Q: What does rev-vdW-DF2 give for the MoCl3–Cl bond-breaking step MoCl4* → MoCl3* + Cl* on Si-terminated Mo3Si(110) with 3.7 N(CH3)2 nm⁻² preadsorbed (A = 1.35 nm²) (remark: the layer rearranges into a higher form than its reference, and a lower one may exist; the search may have missed a lower arrangement of the layer)?
A: The Mo-Cl distance in the transition state (breaking bond) is 3.29 Å, the magnitude of the transition state's imaginary frequency (rigid slab) is 52 cm-1, the net Bader charge on the adsorbate in the transition state is -1.50 e and the zero-point correction to the forward barrier is -0.02 eV.